First-principles data

When LaHfPd2 (P4/mmm) is calculated with PBEsol, the electronic density of states near the Fermi level (within about 0.2 eV) is 0.918 states/eV per atom, the isotropically averaged Drude plasma energy is 5.068 eV, the Drude ħω_p (ab-plane component) is 5.479 eV, the Drude plasma energy ħω_p along the c axis is 4.124 eV, the bulk resistivity × MFP, directional mean is 9.824 10⁻¹⁶ Ω m² and the basal-plane ρλ is 8.742 10⁻¹⁶ Ω m².
When monoclinic W2Nb2Si3Ge (Pm) is calculated with WC, the electronic density of states near the Fermi level (within about 0.2 eV) is 0.476 states/eV per atom.
We ran WC on Ag3Pt (I4/mmm) and found that its electronic density of states near the Fermi level (within about 0.2 eV) is 0.303 states/eV per atom and its Fermi velocity averaged over the Fermi surface is 8.935 10⁵ m/s.
We ran optB86b-vdW on trigonal Pd2In3 (P-3m1) (-2.4% (0001) biaxial strain) and found that its electronic density of states near the Fermi level (within about 0.2 eV) is 0.283 states/eV per atom.
When cubic CdRhNiIn (F-43m) is calculated with rSCAN, the electronic density of states near the Fermi level (within about 0.2 eV) is 0.590 states/eV per atom and the Fermi velocity averaged over the Fermi surface is 4.714 10⁵ m/s.
When trigonal HfNbV2N4 (P3m1) is calculated with vdW-DF3-opt1 (remark: doubtful: the average over energy may be far from the value at the Fermi level itself, and can even change the other way), the electronic density of states near the Fermi level (within about 0.2 eV) is 0.306 states/eV per atom.
We ran r2SCAN on WCr2 (Fd-3m) and found that its electronic density of states near the Fermi level (within about 0.2 eV) is 1.370 states/eV per atom.
We ran PBEsol on cubic Ba2TiNbO6 (Fm-3m) (at p = 4 GPa) and found that its electronic density of states near the Fermi level (within about 0.2 eV) is 0.201 states/eV per atom.
When orthorhombic CdPtSn2O6 (Cmmm) (-1.5% axial strain in the [001] direction) is calculated with rVV10, the electronic density of states near the Fermi level (within about 0.2 eV) is 0.076 states/eV per atom.
When orthorhombic Ti4PdAg (Cmmm) is calculated with r2SCAN, the electronic density of states near the Fermi level (within about 0.2 eV) is 0.517 states/eV per atom.
We ran LDA on tetragonal ZrHf2W (P4/mmm) (lattice fixed to that of ZrTi2W) and found that its electronic density of states near the Fermi level (within about 0.2 eV) is 1.317 states/eV per atom and its Fermi velocity averaged over the Fermi surface is 4.358 10⁵ m/s.
When cubic VZn3 (Pm-3m) is calculated with LDA (VWN), the electronic density of states near the Fermi level (within about 0.2 eV) is 0.488 states/eV per atom and the Fermi velocity averaged over the Fermi surface is 3.677 10⁵ m/s.
When orthorhombic LaZnAl (Ima2) is calculated with optB88-vdW, the electronic density of states near the Fermi level (within about 0.2 eV) is 0.464 states/eV per atom.
When tetragonal ZnLi3 (I4/mmm) is calculated with LDA, the electronic density of states near the Fermi level (within about 0.2 eV) is 0.381 states/eV per atom and the Fermi velocity averaged over the Fermi surface is 8.323 10⁵ m/s.
When hexagonal NbVRuC (P-6m2) is calculated with r2SCAN+SOC, the electronic density of states near the Fermi level (within about 0.2 eV) is 0.673 states/eV per atom.
We ran LDA on Y3Sc3RhSi2 (P-62m) and found that its electronic density of states near the Fermi level (within about 0.2 eV) is 1.142 states/eV per atom.
When trigonal P2O2S (P-3m1) is calculated with vdW-DF-cx, the electronic density of states near the Fermi level (within about 0.2 eV) is 0.194 states/eV per atom.
We ran r2SCAN on tetragonal Hf5Pd3 (P4/mmm) (lattice fixed to that of Hf5Ni3) and found that its electronic density of states near the Fermi level (within about 0.2 eV) is 0.687 states/eV per atom.
When tetragonal YPt3P (P4mm) is calculated with LDA (VWN), the electronic density of states near the Fermi level (within about 0.2 eV) is 0.457 states/eV per atom.
We ran BEEF-vdW on RbLiZnF6 (P312) (+1.5% uniaxial strain along [0001], other dimensions held) (remark: doubtful: the average over energy may be far from the value at the Fermi level itself, and can even change the other way) and found that its electronic density of states near the Fermi level (within about 0.2 eV) is 1.730 states/eV per atom.
When tetragonal ZrMoNi2Ge4 (P4mm) is calculated with PBEsol+SOC, the electronic density of states near the Fermi level (within about 0.2 eV) is 0.704 states/eV per atom, the maximum site-projected spin moment is 0.070 μ_B and the magnitude of the largest atomic orbital magnetic moment is 0.008 μ_B.
We ran LAK on tetragonal Sc2HfVO (P4/mmm) (lattice fixed to that of Sc2HfNbO) and found that its electronic density of states near the Fermi level (within about 0.2 eV) is 0.641 states/eV per atom, its spin polarization P close to the Fermi level is -18.14 % and its maximum site-projected spin moment is 1.923 μ_B.
We ran SCAN on tetragonal Y3Ni2Au (P4/mmm) (lattice fixed to that of Y3Ni2Cu) and found that its electronic density of states near the Fermi level (within about 0.2 eV) is 0.676 states/eV per atom.
We ran r2SCAN-L on orthorhombic Ca3Mn2O5 (Immm) and found that its electronic density of states near the Fermi level (within about 0.2 eV) is 0.139 states/eV per atom, its spin polarization P close to the Fermi level is -15.97 % and its maximum site-projected spin moment is 3.165 μ_B.
When tetragonal La5Te (P4/mmm) (lattice fixed to that of Y5Te) is calculated with PBEsol, the electronic density of states near the Fermi level (within about 0.2 eV) is 1.343 states/eV per atom, the isotropically averaged Drude plasma energy is 3.976 eV, the Drude ħω_p (ab-plane component) is 4.141 eV, the Drude plasma energy ħω_p along the c axis is 3.623 eV, the bulk resistivity × MFP, directional mean is 12.15 10⁻¹⁶ Ω m² and the basal-plane ρλ is 11.02 10⁻¹⁶ Ω m².
When cubic Cr3Al (Fm-3m) (lattice fixed to that of Co3Al) is calculated with r2SCAN+rVV10 (remark: doubtful), the electronic density of states near the Fermi level (within about 0.2 eV) is 0.199 states/eV per atom, the Fermi velocity averaged over the Fermi surface is 2.929 10⁵ m/s, the spin polarization P close to the Fermi level is -67.46 % and the maximum site-projected spin moment is 2.202 μ_B.
We ran HISS+SOC on trigonal CdSn2Se2Te (P3m1) (-3% (0001) biaxial strain) and found that its electronic density of states near the Fermi level (within about 0.2 eV) is 0.033 states/eV per atom, its total energy per atom referenced to zero strain is 13.35 meV atom⁻¹ and its mean in-plane stress σ_∥ (positive = tensile) is -2.528 GPa.
We ran WC on SrPdAu4 (F-43m) and found that its electronic density of states near the Fermi level (within about 0.2 eV) is 0.202 states/eV per atom.
When hexagonal Ba2Zn2SiPb (P-6m2) (strained +1.5% in shear between [1-100] and [11-20]) is calculated with N12, the electronic density of states near the Fermi level (within about 0.2 eV) is 0.415 states/eV per atom, the total energy per atom referenced to zero strain is 0.495 meV atom⁻¹ and the τ is 0.365 GPa.
We ran rev-vdW-DF2 on monoclinic Ba2InSi3 (Cm) and found that its electronic density of states near the Fermi level (within about 0.2 eV) is 0.341 states/eV per atom.
When orthorhombic scandium monosilicide (ScSi) (Pnma) is calculated with r2SCAN-L, the electronic density of states near the Fermi level (within about 0.2 eV) is 0.483 states/eV per atom.
When tetragonal TaRh (P4/mmm) is calculated with LDA, the electronic density of states near the Fermi level (within about 0.2 eV) is 0.739 states/eV per atom and the Fermi velocity averaged over the Fermi surface is 6.325 10⁵ m/s.